hexagonal LaPt (P6$_{3}$/mmc) was studied in M11-L, where its density of electronic states g(E) within roughly 0.2 eV on either side of the Fermi level equals 0.672 states/eV per atom and its average v$_{F}$ equals 5.120 10⁵ m/s.